Computed values

With PBEsol, we obtain for a neutral carbon interstitial in Al3 La2 Si1 in P-6m2, #187 (periodic cell with 24 atoms) a maximum displacement of a host atom from its unrelaxed position of 0.173 angstrom.
Calculations on a neutral H interstitial in InGaSe2 in P-3m1 (32-atom cell) with r2SCAN+D3(BJ) yield a maximum displacement of a host atom from its unrelaxed position of 0.505 angstrom.
Calculations on a neutral C interstitial in Ba in Im-3m (32-atom cell) with PBEsol yield a maximum displacement of a host atom from its unrelaxed position of 0.505 angstrom.
Calculations on the neutral silicon self-interstitial in ordered Ge0.3Si0.7 in P1, #1 (periodic cell with 30 atoms) with PBE yield a maximum displacement of a host atom from its unrelaxed position of 0.274 angstrom.
With PBE, we obtain for a neutral oxygen-site vacancy (site 1 of 2) in Ge2 Hf1 O8 Zr1 in I-4, #82 (periodic cell with 24 atoms) a maximum displacement of a host atom from its unrelaxed position of 0.321 angstrom.
Calculations on a neutral S interstitial in GaS in R-3m (28-atom cell) with PBE+D3(BJ) yield a maximum displacement of a host atom from its unrelaxed position of 1.216 angstrom.
With PBEsol, we obtain for the neutral oxygen self-interstitial in La1 Nb2 O8 Y1 in C2, #5 (periodic cell with 24 atoms) a maximum displacement of a host atom from its unrelaxed position of 0.707 angstrom.
With PBEsol, we obtain for a neutral oxygen interstitial in NiAs-type SnCu in P6_3/mmc, #194 (periodic cell with 32 atoms) a maximum displacement of a host atom from its unrelaxed position of 0.378 angstrom.
Calculations on a neutral N interstitial in ScN in Fm-3m (32-atom cell) with LDA yield a maximum displacement of a host atom from its unrelaxed position of 0.593 angstrom.
Calculations on a neutral oxygen-site vacancy (next to 2 Zr) in ordered Hf0.5Zr0.5O2 in P-4m2, #115 (periodic cell with 24 atoms) with PBE yield a maximum displacement of a host atom from its unrelaxed position of 0.091 angstrom.
With PBEsol, we obtain for the neutral phosphorus self-interstitial in As2 In4 P1 Sb1 in Cmmm, #65 (periodic cell with 32 atoms) a maximum displacement of a host atom from its unrelaxed position of 0.475 angstrom.
With PBE+D3(BJ), we obtain for the neutral bismuth self-interstitial in Bi1 Cl2 Cu1 S1 in Cmcm, #63 (periodic cell with 30 atoms) a maximum displacement of a host atom from its unrelaxed position of 1.574 angstrom.
With PBE, we obtain for the neutral aluminum self-interstitial in AlN (aluminum nitride) (periodic cell with 36 atoms) a maximum displacement of a host atom from its unrelaxed position of 1.875 angstrom.